{"formula": "amorphous HfO2 film surface with an areal OH density of 6.7/nm²", "case": "reaction O-[C5H10F3Si]* + Hf(NMe2)4 → O-Hf(NMe2)3* + [C5H10F3Si]NMe2 (Hf(NMe2)4 = tetrakis(dimethylamido)hafnium) at a full inhibitor layer of (dimethylamino)dimethyl(3,3,3-trifluoropropyl)silane (bound by SiMe2(C2H4CF3)(NMe2) + H* → SiC5H10F3* + C2H7N; 1.7 per nm²), less one molecule per cell,, 1.19 nm² cell, gas at 10 Pa", "xc": "transition-state theory on ωB97M-V//r2SCAN+rVV10", "remark": "not checked against measurements; an unconfirmed saddle; one patch of a glass that a learned potential made; with estimated vibrations", "log10 of the rate constant of the reaction from the adsorbed state in s⁻¹ (250 °C)": -6.6}
{"formula": "clean TiN(100) surface", "case": "reaction 2 C8H17S* → C16H34S* + S* at a full inhibitor layer of 1-octanethiol (bound by OctSH → C8H17S* + ½ H2; 5.6 per nm²), 1.78 nm² cell", "xc": "r2SCAN+rVV10", "S-C distance at the transition state (a bond that the reaction breaks) [Å]": 2.49, "lower bound on the transition state's imaginary frequency [cm-1]": 492, "zero-point correction to the activation barrier [eV]": -0.06}